DFT results

[M08-HX] cubic AsHfRh (F-43m), in the unit cell of TiRhAs: calculated smallest direct gap = 4.115 eV
[BEEF-vdW] tetragonal ordered In0.5Al0.5Zn (P4/mmm): calculated band gap = 0.0 eV
[HSE06] rhombohedral H6LaOs (R-3m), in the unit cell of ThOsH6 (remark: doubtful: the result may have an error that comes from the set-up or the analysis): largest spin moment on one atom = 0.438 μB
[r2SCAN+rVV10] CsCl-type MnPd, +2% biaxial strain parallel to (110) (remark: not the ground state): net magnetic moment = 2.3 μB per atom